Compound & System & Theory & Remark & Cu 2p3/2 binding energy (referenced to the Fermi level, calibrated to one measured line) [eV] & Cu 2p3/2 binding energy shift relative to the substrate peak [eV] & Cu 2p3/2 core-level shift excluding final-state screening, relative to the same line of the substrate [eV] & Final-state contribution to the Cu 2p3/2 core-level shift relative to the substrate peak [eV] \\
\hline
pristine copper (111) substrate & surface Cu atom (bonded to 9 Cu, and to N of the adsorbate; 0.2 Å above the adsorbate-free surface's top heavy atom) beside intact adsorbed HNEt2, adsorption density 1.14 nm⁻² & r²SCAN ΔSCF on r²SCAN+rVV10 geometries & its lab check passed, but had no case like this & 932.47 & -0.33 & -0.25 & -0.08 \\